According to r²SCAN, Ti7VSi8 (space group Pmmm) has a ΔHf of -0.51 eV per atom. According to SevenNet-l3i5+D3(BJ) (machine-learned potential), CuAsO4 (space group I41md) has a ΔHf of -0.84 eV per atom. According to WC, Sc2Ti2SiGe (space group Imma) (remark: doubtful: it includes the strain energy of another functional's geometry) has a ΔHf of -0.76 eV per atom. According to r²SCAN, scheelite calcium tungstate has a ΔHf of -2.88 eV per atom. As measured, CaWO4 (I41/a) has a formation enthalpy of -1624.2 kJ/mol (scheelite, 298 K).